DFT results

Compound, Symmetry, Functional, Remark, Total magnetic moment per atom [μB/atom]
Heusler Ni2TiGa, -, RPBE, -, 0.00
tetragonal uranium disilicide, -, PBE+D3, in its own antiferromagnetic order, 0.00
Mo2S3 (dimolybdenum trisulfide), "P2_1/m, no. 11", DFT-LDA, -, 0.00
W18O49 (tungsten violet oxide), "P2/m, no. 10", rev-vdW-DF2, -, 0.00
rutile ruthenium oxide, -, AM05, -, 0.00
O18 Se5 Sr2 V3, "Pnma, no. 62", SCAN, in its own antiferromagnetic order, 0.00
Ba2 Gd1 In1 Se5, "Cmc2_1, no. 36", BLYP, in its own antiferromagnetic order, 0.00
MoBr3 (molybdenum tribromide), "Pmmn, no. 59", HSEsol, in its own antiferromagnetic order, 0.00
Gd1 Rh2 Si2, "I4/mmm, no. 139", PBE0, in its own antiferromagnetic order, 0.00
Ge3 La5, "P6_3/mcm, no. 193", vdW-DF-cx, -, 0.00
HoMnO3, P63cm, GGA-PBE, in its own antiferromagnetic order; 4f moments left out, 0.00
orthorhombic chromium monoboride, -, BLYP, -, 0.00
fcc platinum, -, revPBE, -, 0.00
orthoferrite TmFeO3, -, RPBE, in its own antiferromagnetic order; 4f moments left out, 0.00
Nd3Te4, I-43d, MS2, 4f moments left out, 0.00
NbSe3 (niobium triselenide), "P2_1/m, no. 11", GGA-PBE, -, 0.00